Computed values

MgO, Mg-site Cd, charge +1, spin 1/2, about D2h symmetry, nucleus: Mg with 6 O at 2.05 to 2.12 Å, 2.12 Å from the atom with the most spin, mean of 2 alike by HSE06 (remark: the isotropic part lacks core polarization) -> ²⁵Mg isotropic hyperfine coupling constant 0.91 MHz, ²⁵Mg axial hyperfine parameter b (A∥ = a + 2b) -0.40 MHz